Formula	Space group	Case	Functional	Remark	Result
HfO2	Pca21	Si on Hf's site next to Si on Hf's site, in its lowest form at each charge	r2SCAN meta-GGA	not checked against measurements	min eig(Pij), elastic dipole tensor, q = -2, EF − E_VBM = 0 (positive for expansion) 10.8 eV; elastic dipole tensor, middle principal component, q = -2, EF at VBM, positive if the defect expands the lattice 14.9 eV; highest elastic dipole principal value for the defect with charge -2, Fermi level at the top of the valence band (expansion positive) 16.1 eV
4H-SiC	-	He interstitial defect, in the lowest form on its migration path	r2SCAN meta-GGA	a rival form or path lies close; not checked against measurements	algebraically smallest eigenvalue of Pij, the elastic dipole tensor, in the 0 charge state (positive if the crystal expands) 3.6 eV; intermediate eigenvalue of the elastic dipole tensor in charge state 0 (positive for lattice expansion) 5.7 eV; maximum eigenvalue of the elastic dipole tensor Pij for q = 0 (positive = expansive) 5.7 eV